Simulation summary

r2SCAN+U+rVV10 gives VCs2Br4F2 (C2/m, No. 12) a hull distance of 32 meV per atom and a ρ of 4.27 g/cc.